Simulation summary

| Compound | Case | Functional | Remark | Thermodynamic threshold energy at 0 K [eV] |
|---|---|---|---|---|
| negative-ion formation pathway Ir(O<sub>2</sub>CH) + e⁻ → O<sub>2</sub>CH⁻ + Ir in the gas phase | - | r2SCAN-D4//ωB97X-D3(BJ) | not checked against measurements; a ground state's spin is unsure | -0.14 |
| the gas-phase dissociative electron attachment e⁻ + Ca(allyl)2 → Ca(allyl) + allyl⁻ | - | PBE0-D3(BJ)//ωB97X-D3(BJ) | not checked against measurements | 2.04 |
| electron-impact ion-pair formation from gas-phase SiFClBrI giving SiFClI⁺ and Br⁻ | - | CCSD(T)//ωB97X-D3(BJ) | not checked against measurements | 8.42 |
| gas-phase dissociative ionization e⁻ + WO2H(OiPr) → WO2H⁺ + OiPr + 2 e⁻ | - | PBE0-D3(BJ)//ωB97X-D3(BJ) | not checked against measurements | 14.04 |
| the gas-phase dissociative electron attachment e⁻ + MoH2F3 → MoH2F2 + F⁻ | - | PBE0-D3(BJ)//ωB97X-D3(BJ) | not checked against measurements; a ground state's spin is unsure | 1.06 |
| ionizing electron–HfCl<sub>4</sub>(CO) collision in the gas phase that yields the HfCl<sub>4</sub> cation, a neutral CO fragment and 2 free electrons | - | PBE0-D3(BJ)//ωB97X-D3(BJ) | not checked against measurements | 11.51 |
| gas-phase dissociative electron attachment e⁻ + iPrOH → (CH3)2COH + H⁻ | parent molecule: isopropanol | CCSD(T)//ωB97X-D3(BJ) | not checked against measurements | 3.27 |
| the gas-phase dissociative electron attachment e⁻ + Cu(NH2)(acac) → Cu(acac)⁻ + NH2 | acac: acetylacetonato | r2SCAN-D4//ωB97X-D3(BJ) | not checked against measurements; the double hybrid and the other functionals disagree | 2.22 |
| gas-phase ion-pair formation e⁻ + SbMe → Sb⁺ + CH3⁻ + e⁻ | - | PBE0-D3(BJ)//ωB97X-D3(BJ) | not checked against measurements; an atom's spin-orbit lowering may be too small | 10.92 |
| gas-phase dissociative ionization e⁻ + ZnH(NHtBu) → Zn(NHtBu) + H⁺ + 2 e⁻ | - | ωB97M-V//ωB97X-D3(BJ) | not checked against measurements | 16.98 |
| e + TiCl<sub>2</sub>(NH<sub>3</sub>) → Cl + TiCl(NH<sub>3</sub>)+ + 2e (dissociative ionization, gas phase) | - | r2SCAN-D4//ωB97X-D3(BJ) | not checked against measurements | 11.06 |
| gas-phase ion-pair formation e⁻ + InMe(NCO) → InMe⁺ + NCO⁻ + e⁻ | - | PBE0-D3(BJ)//ωB97X-D3(BJ) | not checked against measurements | 6.53 |